Simulation summary

According to MACE-MPA-0 (machine-learned potential), Ca2CuAgCoO2S2 (No. 119) (remark: doubtful: it relaxed to a cell whose proportions differ from the given one's by over 8%) has a mixing enthalpy with respect to I4/mmm Ca2Cu2CoO2S2 and I4/mmm Ca2Ag2CoO2S2 of 19.66 meV/atom.